Computed values

formula; symmetry; system; functional; remark; result
tetragonal In3Sc2; P4/m, #83; V_In^× (next to 8 In and 4 Sc), 30-atom host supercell; r²SCAN; -; "mean outward NN displacement Δr around the defect -0.046 Å; maximum atomic displacement in the host lattice 0.066 Å"
Mg3AuN; Pm-3m; neutral N vacancy, 40-atom cell, from the pure elements; GGA-PBEsol; doubtful; defect formation energy 1.36 eV